DFT results

Within r2SCAN with a full core hole, an O atom (neighbours Ga at 1.91 Å (which has 5 O), Zn at 2.01 Å (5 O), In at 2.08 Å (4 O); 2.61 Å from the defect) at an O vacancy (charge 0; the missing O was bonded to 2 In, 1 Ga and 1 Zn; nearest metals In at 1.8 Å, Zn at 1.9 Å, Ga at 2.2 Å, In at 2.7 Å and Zn at 3.2 Å) in amorphous InGaZnO4 (1 eV broadening, energy scale calibrated to ZnO's measured peak) (remark: such values missed their lab check; a learned potential made the glass) is found to have an onset of the O K-edge absorption (where the cross-section reaches 0.25 Mb) of 531.24 eV, a centroid of the O K-edge absorption (over 528 to 548 eV) of 538.48 eV, a peak energy of the O K-edge absorption (1st of 2 peaks) of 533.7 eV and a peak energy of the O K-edge absorption (2nd of 2 peaks) of 539.7 eV.

Within r2SCAN ΔSCF on r2SCAN+rVV10 geometries, an F atom (bonded to Si of the surface) of reacted XeF2 (split into CH3FXe (with CH3 from the slab, with no bond to the surface) and F (on Si)) on α-cristobalite SiO2(101) slab with 4.9 Si-bound CH3 per nm² of surface (adsorbed at an areal density of 0.61/nm²) (remark: its lab check passed, but had no case like this; other products may be lower) is found to have a core-level F 1s binding energy (from the vacuum level of the adsorbate-free surface, calibrated to one measured line) of 691.70 eV.